DFT results

Formula; Symmetry; System; Theory; True shear stress at a shear strain of 21% [GPa]; True shear stress at a shear strain of 24.5% [GPa]; True shear stress at a shear strain of 28% [GPa]; True shear stress at a shear strain of 31.5% [GPa]; True shear stress at a shear strain of 35% [GPa]; True shear stress at a shear strain of 36.8% [GPa]
InP; F-43m, No. 216; ordered substitutional alloy with Mg occupying 1/8 of the In sites, neutral In7MgP8 cell of symmetry F-43m, in shear on (111) along [11-2], other stresses relaxed; RPBE; 2.92; 3.20; 3.44; 3.61; 3.71; 3.73